Simulation summary

Task: estimate the TASK result for an O vacancy with added H near the interface of SiO2 on the polar faces of GaN (0.7 Å into amorphous SiO₂ from interface 1 (Ga face, (0001), of GaN)) (remark: one site in one model; a metastable level in HSE06; includes a wider rearrangement of the stack; the same calculation in HSE06 missed its lab check).
Answer: E(0/-1) − EV, with EV of GaN 1.98 eV